With rev-vdW-DF2, we obtain for the band of the O-H stretch of hydrogen-bonded OH bonded to Si (one mode per cell) at the reacting site before the step O-H* + O-HfCl3* → (O)2HfCl2* + HCl (earlier: HfCl4 binds at O-H and loses Cl as HCl) on amorphous SiO2 with 4.1 OH per nm² (1.5 nm² cell) (remark: one small patch, and a learned potential made the glass) an average length of the stretching bonds of 0.988 Å.

With ωB97X-D3(BJ), we obtain for gaseous AlH2(NEt2)⁻ (doublet, anion of: (diethylamido)dihydridoaluminium) (remark: the ion is at best metastable) a ZPVE of 4.094 eV.